First-principles data

Ta5Sn (Cmmm) by PET-MAD-S 1.6 (machine-learned potential) -> lowest zone-centre optic mode frequency (negative when imaginary) 54.75 cm-1